{"compound": "B2 ruthenium monoaluminide", "space_group": "No. 221", "system": "substitutional Ni impurity at the Al site", "method": "PBEsol", "remark": "not checked against measurements", "elastic dipole P, with P_ij = P δ_ij (positive for expansion of the host) [eV]": -3.4}
{"compound": "B2 NiAl", "space_group": "Pm-3m", "system": "vacancy of Al", "method": "PBEsol", "remark": "not checked against measurements", "elastic dipole P, with P_ij = P δ_ij (positive for expansion of the host) [eV]": -6.2}
{"compound": "BN", "space_group": "F-43m", "system": "Cu on B's site, in its lowest form at each charge", "method": "r2SCAN", "remark": "not checked against measurements", "one third of the trace of the isotropic elastic dipole tensor, Tr(P)/3, in the -2 charge state with the Fermi energy at the valence-band edge (positive if the defect expands the lattice) [eV]": 25.0}
{"compound": "cubic carbon", "space_group": "No. 227", "system": "Na substitutional, lowest-energy configuration for each charge state", "method": "HSE06", "isotropic elastic dipole in charge state 0 (positive for lattice expansion) [eV]": 30.3}
{"compound": "gallium monophosphide", "system": "substitutional Ge impurity at the P site, lowest-energy configuration for each charge state", "method": "r2SCAN", "remark": "not checked against measurements", "one third of the trace of the isotropic elastic dipole tensor, Tr(P)/3, in the -1 charge state with the Fermi energy at the valence-band edge (positive if the defect expands the lattice) [eV]": 3.0}
{"compound": "CaF2-type nickel disilicide", "system": "substitutional Ta impurity at the Ni site", "method": "r2SCAN", "remark": "not checked against measurements", "elastic dipole P, with P_ij = P δ_ij (positive for expansion of the host) [eV]": 15.9}
{"compound": "zinc monoxide", "system": "substitutional Mn impurity at the Zn site, lowest-energy configuration for each charge state", "method": "r2SCAN", "remark": "not checked against measurements", "isotropic elastic dipole in charge state 0 (positive for lattice expansion) [eV]": 2.5}
{"compound": "metallic silver", "system": "Pd substitutional", "method": "RPBE", "remark": "the same calculation in PBEsol missed its lab check", "elastic dipole P, with P_ij = P δ_ij (positive for expansion of the host) [eV]": -1.8}
{"compound": "elemental ruthenium", "system": "P substitutional", "method": "RPBE", "remark": "the same calculation in PBEsol missed its lab check", "elastic dipole P, with P_ij = P δ_ij (positive for expansion of the host) [eV]": -2.7}
{"compound": "α-elemental iron", "system": "Zr substitutional", "method": "RPBE", "remark": "this method missed its lab check", "elastic dipole P, with P_ij = P δ_ij (positive for expansion of the host) [eV]": 12.2}
{"compound": "columbium", "system": "Si substitutional", "method": "PBEsol", "remark": "this method missed its lab check", "elastic dipole P, with P_ij = P δ_ij (positive for expansion of the host) [eV]": -6.1}
{"compound": "zinc-blende ZnS", "system": "substitutional P impurity at the S site, lowest-energy configuration for each charge state", "method": "DD-r2SCAN", "remark": "not checked against measurements", "one third of the trace of the isotropic elastic dipole tensor, Tr(P)/3, in the -1 charge state with the Fermi energy at the valence-band edge (positive if the defect expands the lattice) [eV]": 0.9}
{"compound": "fluorite-type CoSi2", "space_group": "Fm-3m", "system": "S on Si's site", "method": "PBEsol", "remark": "not checked against measurements", "elastic dipole P, with P_ij = P δ_ij (positive for expansion of the host) [eV]": -0.1}
{"compound": "rock-salt zirconium(III) nitride", "system": "substitutional Re impurity at the Zr site", "method": "r2SCAN", "remark": "not checked against measurements", "elastic dipole P, with P_ij = P δ_ij (positive for expansion of the host) [eV]": -7.5}
{"compound": "gallium monoarsenide", "system": "Ti interstitial, in the lowest-lying minimum on its diffusion path", "method": "HSE06", "remark": "the same calculation in r2SCAN missed its lab check", "one third of the trace of the isotropic elastic dipole tensor, Tr(P)/3, in the +1 charge state with the Fermi energy at the valence-band edge (positive if the defect expands the lattice) [eV]": 5.6}
{"compound": "rock-salt titanium(IV) carbide", "space_group": "No. 225", "system": "substitutional Sb impurity at the Ti site", "method": "RPBE", "remark": "not checked against measurements", "elastic dipole P, with P_ij = P δ_ij (positive for expansion of the host) [eV]": 9.4}